{"formula": "4H-SiC", "sg": "P63mc", "case": "C on Si's site next to vanadium (V, which isn't a vacancy) on Si's site, 4H polytype, charge +1, Cs symmetry", "xc": "DFT-r2SCAN", "remark": "the defect has a further local mode, which wasn't calculated", "mean distance from C to 4 C neighbours (for the defect's C) [Å]": 1.669, "net spin moment [μB]": 0}